{"compound": "hexagonal YAu3B2", "space_group": "P6/mmm", "system": "cell parameters taken from YIr3B2", "method": "r2SCAN-L", "density of electronic states g(E) within roughly 0.2 eV on either side of the Fermi level [states/eV per atom]": 0.488}
{"compound": "trigonal Pt3Au2Cu", "space_group": "P-3m1", "system": "-1% uniaxial deformation along [1-100]", "method": "r2SCAN+SOC", "density of electronic states g(E) within roughly 0.2 eV on either side of the Fermi level [states/eV per atom]": 0.488}
{"compound": "tetragonal W2RhCo", "space_group": "I4/mmm", "method": "r2SCAN", "density of electronic states g(E) within roughly 0.2 eV on either side of the Fermi level [states/eV per atom]": 0.479, "Fermi velocity averaged over the Fermi surface [10⁵ m/s]": 6.652, "ħω_p (directional average) [eV]": 6.697, "ħω_p,ab [eV]": 6.974, "Drude ħω_p (c-axis component) [eV]": 6.104, "⟨ρλ⟩ (orientational average) [10⁻¹⁶ Ω m²]": 8.088}
{"compound": "tetragonal Mg3HgO4", "space_group": "P4/mmm", "method": "r2SCAN", "density of electronic states g(E) within roughly 0.2 eV on either side of the Fermi level [states/eV per atom]": 0.041}
{"compound": "NiAs-type niobium monosulfide", "space_group": "P63/mmc", "system": "+1.5% (10-10) biaxial strain", "method": "LAK", "density of electronic states g(E) within roughly 0.2 eV on either side of the Fermi level [states/eV per atom]": 0.699, "Fermi velocity averaged over the Fermi surface [10⁵ m/s]": 5.195, "strain energy [meV per atom]": 5.789, "mean biaxial stress (tension positive) [GPa]": 3.772}
{"compound": "Tl2Au2Se3S", "space_group": "Amm2", "system": "+1.2% uniaxial strain along [010]", "method": "revTPSS", "density of electronic states g(E) within roughly 0.2 eV on either side of the Fermi level [states/eV per atom]": 0.065}
{"compound": "cubic MnNi3S4", "space_group": "P-43m", "method": "v2-sregTM", "density of electronic states g(E) within roughly 0.2 eV on either side of the Fermi level [states/eV per atom]": 0.534}
{"compound": "V2CSe2", "space_group": "R-3m", "system": "on the lattice of Nb2CSe2", "method": "HSE06+D3(BJ)", "density of electronic states g(E) within roughly 0.2 eV on either side of the Fermi level [states/eV per atom]": 0.304}
{"compound": "orthorhombic Al5Ge", "space_group": "Cmmm", "method": "r2SCAN", "density of electronic states g(E) within roughly 0.2 eV on either side of the Fermi level [states/eV per atom]": 0.381}
{"compound": "rhombohedral SrAgCuZn", "space_group": "R3m", "method": "r2SCAN+D3(BJ)-ATM", "density of electronic states g(E) within roughly 0.2 eV on either side of the Fermi level [states/eV per atom]": 0.420, "Fermi velocity averaged over the Fermi surface [10⁵ m/s]": 7.776}
{"compound": "Cu3Au-type MnNi3", "method": "r2SCAN", "density of electronic states g(E) within roughly 0.2 eV on either side of the Fermi level [states/eV per atom]": 0.475, "Fermi velocity averaged over the Fermi surface [10⁵ m/s]": 4.205, "spin polarization P close to the Fermi level [%]": -30.11, "maximum local spin moment [μB]": 3.615, "experiment": "ordered moment = 3.18 μB (for Mn, ordered alloy, average Mn moment)"}
{"compound": "tetragonal W3Mo2Ru", "space_group": "P4/mmm", "method": "PBEsol", "density of electronic states g(E) within roughly 0.2 eV on either side of the Fermi level [states/eV per atom]": 0.920, "Voigt–Reuss–Hill shear modulus [GPa]": 112.6, "Hill-averaged Young's modulus [GPa]": 301.0, "c11 [GPa]": 434.8, "c12 [GPa]": 248.8, "c13 [GPa]": 239.9}